Simulation summary

| Formula | Symmetry | System | Functional | Remark | Electron affinity [eV] | experiment |
|---|---|---|---|---|---|---|
| Bi2 O4 Zn1 | C2/m | (010) slab, 3.4-Å-thick slab | BEEF-vdW | - | 3.8 | - |
| Br3 Cs1 Zn1 | C2/m | (001) slab, 5.8-Å-thick slab | DFT-HSE06 | - | 1.8 | - |
| Pb2 S1 Se2 Sn1 | Imm2 | (100) slab, 6.3-Å-thick slab | DFT-PBEsol | - | 4.3 | - |
| Bi1 Sb1 Sc2 Te6 | Pm | 2D sheet, 2 monolayers | DFT (LDA) | doubtful | 5.8 | - |
| Ca1 N2 Sn1 | R-3m | (11-20) slab, 13.2-Å-thick slab | vdW-DF3-opt2 | - | 3.7 | - |
| Al1 P3 Si1 | Pnma | (001) slab, 12.1-Å-thick slab | revTPSS | - | 4.6 | - |
| N2 Sr1 Ti1 | - | slab cut parallel to the (100) plane, thickness t ≈ 10 Å | DFT-HSE06 | - | 1.5 | - |
| Ga2 In2 S5 Se1 | C2 | (100) slab, 4.6-Å-thick slab | DFT-r2SCAN | - | 5.1 | - |
| zinc diphosphide (ZnP2) | Pna21 | (100) slab, 18.4-Å-thick slab | r²SCAN+D3(BJ) | - | 3.6 | - |
| strontium tellurate (SrTeO4) | Pbcn | (001) slab, 7.6-Å-thick slab | DFT-PBEsol | - | 4.5 | - |
| As1 Ca2 Cu2 Sb1 | P-6m2 | (11-20) slab, 4.3-Å-thick slab | DFT-PBEsol | - | 3.2 | - |
| C1 Sc1 Se1 Y1 | R3m | (11-20) slab, 5.4-Å-thick slab | DFT-HSE06 | - | 2.7 | - |
| Br1 H1 Hf1 Se1 | - | neutral Hf monovacancy (V_{Hf}) in a sheet, supercell size: 36 atoms | HISS | doubtful | 5.7 | - |
| orthorhombic-I HfO2 | Pbca | (010) surface, 10.0 Å film | DFT-HSE06 | - | 2.7 | HfO2 (phase not stated): electron affinity 2.5 eV |
| Ba5 P4 | Cmce | (001) slab, 4.2-Å-thick slab | DFT-r2SCAN | - | 1.3 | - |
| ordered Mg0.5Cd0.5O | Pmmn | (010) slab, 6.7-Å-thick slab | DFT-r2SCAN | - | 3.3 | - |
| Al2 In1 Sb3 | Cc | (010) slab, 6.7-Å-thick slab | DFT-HSE06 | - | 4.5 | - |
| Ba1 F8 Mo2 | Immm | (010) slab, 12.5-Å-thick slab | BEEF-vdW | not the ground state | 4.1 | - |
| As1 Cu1 Ga2 Se2 | Cmc21 | (010) slab, 3.4-Å-thick slab | DFT-HSE06 | - | 3.3 | - |
| silicon carbide (SiC) | R3m | 2D sheet, 1-layer slab | TASK | - | 1.8 | SiC (4H, P63mc): electron affinity 3.7 eV |
| Cl3 Fr1 Tl2 | I4/mmm | (100) slab, 7.0-Å-thick slab | DFT-r2SCAN | - | 2.4 | - |
| Hf1 S8 Ti1 Zr2 | Pm | 2D sheet, 2 monolayers | HSE06+D3 | - | 5.3 | - |
| Ca1 Ga1 Li1 N2 | P21/c | (010) slab, 13.8-Å-thick slab | PBEsol+D3 | - | 1.8 | - |
| Hg1 Po1 Se2 | C2/m | 2D sheet, 1-layer slab | HSEsol | - | 3.7 | - |
| Ba1 Mg1 S2 | - | slab cut parallel to the (001) plane, thickness ≈ 9 Å, indices referred to the ordered cell | DFT-PBEsol | - | 2.4 | - |
| beryllium nitride (Be3N2) | - | slab cut parallel to the (10-10) plane, t ≈ 7 Å, outermost Be atoms replaced with Zn | HISS | - | 2.0 | - |
| As2 S6 Sn3 | P-3 | (10-11) slab, 4.4-Å-thick slab | HISS | - | 3.8 | - |
| rubidium calcium fluoride (RbCaF3) | P4/mbm | (101) slab, 14.5-Å-thick slab | r²SCAN+D3(BJ)-ATM | - | 1.5 | - |
| ordered SnSe1.5Te0.5 | Pmn21 | 2D sheet, 1-layer slab | BEEF-vdW | doubtful | 5.5 | - |
| N2 Nb1 O1 Y1 | Pmc21 | (010) slab, 12.3-Å-thick slab | HISS | - | 2.7 | - |
| H1 Rh1 S2 | - | 2D sheet | DFT-HSE06 | - | 4.5 | - |
| cubic calcium hexafluorozirconate | - | (001) slab, 12.8-Å-thick slab | r²SCAN+D3(BJ) | - | 2.5 | - |